Compound	Case	Method	Remark	Result
indium zinc oxide (amorphous, 1 In per 3 Zn)	Zn atom (bonded to 4 O and 1 H; to 5 O without the defect; 1.73 Å from the defect) at an O vacancy holding two H (charge +2; as one H on metal and a hydroxyl; the missing O was bonded to 2 In and 2 Zn; nearest metals Zn at 1.8 Å, Zn at 2.3 Å, In at 2.5 Å, In at 2.6 Å and Zn at 2.8 Å)	r2SCAN	such values missed their lab check; a learned potential made the glass	⁶⁷Zn NMR quadrupolar coupling parameter C_Q 14.8 MHz; EFG asymmetry parameter η 0.44
amorphous InGaZnO4 of low density (5.24 g/cm³)	Zn atom (bonded to 4 O; 3.06 Å from the defect) at an O vacancy (charge +2; the missing O was bonded to 1 In, 1 Ga and 1 Zn; nearest metals In at 2.2 Å, Zn at 2.2 Å, Ga at 2.8 Å, Zn at 3.1 Å and In at 3.5 Å)	r2SCAN	such values missed their lab check; a learned potential made the glass; includes a lasting rearrangement of the glass; the sign means little, as η is near 1	⁶⁷Zn NMR quadrupolar coupling parameter C_Q -23.5 MHz; EFG asymmetry parameter η 0.95
a-InGaZnO (In:Ga:Zn = 1:1:4)	Zn atom (bonded to 4 O; 2.79 Å from the defect) at interstitial H (charge -1; as H on metal; nearest metals Zn at 1.6 Å, Zn at 1.9 Å, Zn at 2.6 Å, Zn at 2.8 Å and Zn at 2.9 Å)	HSE06 on r2SCAN geometries	such values missed their lab check; a learned potential made the glass; usually not the lowest form at this charge; includes a lasting rearrangement of the glass; the sign means little, as η is near 1	⁶⁷Zn NMR quadrupolar coupling parameter C_Q -14.3 MHz
a-InGaZnO (In:Ga:Zn = 1:3:6)	Zn atom (with a share of the trapped electrons; neighbours O at 1.89 and 1.97 Å; nearest metal Ga at 2.37 Å; 2.52 Å from the defect) at an O vacancy holding one H (charge -1; as H on metal; the missing O was bonded to 2 Ga and 1 Zn; nearest metals Ga at 1.8 Å, Zn at 2.0 Å, Ga at 2.4 Å, Zn at 2.5 Å and Zn at 3.1 Å)	LAK on r2SCAN geometries	such values missed their lab check; a learned potential made the glass; it may ionize in a larger cell; metals trap two of the electrons, and in HSE06 such forms are almost never as stable as charge +1	⁶⁷Zn NMR quadrupolar coupling parameter C_Q 50.5 MHz; EFG asymmetry parameter η 0.39